Simulation summary

Calculations on Cs2GeP2 in Ibam with r²SCAN+rVV10 yield an occupied P 3p band center relative to the valence band maximum of -1.93 eV.
With r2SCAN meta-GGA, we obtain for SnPa3K4O12 in Im-3m an average Bader volume per K atom of 18.3 Å^3, an average Bader volume per Pa atom of 15.4 Å^3, an average Bader volume per Sn atom of 10.6 Å^3 and an average Bader volume per O atom of 15.5 Å^3.
Calculations on Sn5Co3Ge in C2/m with r2SCAN meta-GGA yield a total spin magnetic moment with spin-orbit coupling of 1.87 μB per formula unit.
Calculations on GaHf4C2S in P-6m2 with r2SCAN meta-GGA yield an average interband ε₂ between 800 and 2500 nm of 30.
With r²SCAN+U, we obtain for V2FeRaNa2O8 in C2/m a V–O nearest-neighbor distance of 1.69 angstrom, a Fe–O nearest-neighbor distance of 2.08 angstrom, a Na–O nearest-neighbor distance of 2.36 angstrom and a Ra–O nearest-neighbor distance of 2.82 angstrom.
With r2SCAN meta-GGA, we obtain for ZnNi2Y3 in P4/mmm a real part of the relative permittivity at 633 nm of -1.4 and an optical dielectric constant (imaginary part, 633 nm) of 8.7.
With r2SCAN meta-GGA, we obtain for ThCr2Si2-type Rh2BaAs2 a wavelength of the reflectance dip of 510 nm and a dip reflectance of 36 %.
Calculations on the 99Ru Mössbauer spectrum of BaLa2Ru in Pmmn with r2SCAN meta-GGA yield an isomer shift (IS) at the Ru site relative to Ru metal of 0.20 mm/s, a signed quadrupole coupling constant (QCC) of Ru of 0.58 mm/s, a main component V_zz of the EFG tensor at Ru of 7.49 ×10²¹ V/m² and a ruthenium electric field gradient (EFG) asymmetry parameter of 0.48.
With r2SCAN meta-GGA, we obtain for Na6P4O10·4H2O in P-1 a K/G of 1.93, a speed of sound (longitudinal) of 5.52 km/s, a shear sound velocity of 3.06 km/s, an average elastic wave velocity v_m of 3.41 km/s, a Debye temp. of 453 K and an amorphous limit of the lattice thermal conductivity of 1.3 W m⁻¹ K⁻¹.
With r2SCAN meta-GGA, we obtain for Zn3Cu2Pd in P4/mmm an ε_2^inter(3 eV) of 6.5 and an ε_2^inter(5 eV) of 5.9.
Calculations on Pd2ScLaSi2 in P-3m1 with r2SCAN meta-GGA yield a V/N of 19.3 Å³/atom.
With r²SCAN+U shifted to the HSE06 gap, we obtain for cubic double perovskite WMnSr2O6 a direct absorption onset at α = 10 μm⁻¹ of 4.51 eV, an α_dir(589 nm) of 0.00 per μm and a photovoltaic efficiency limit of a 0.5 μm film from direct optical transitions of 4.4 %.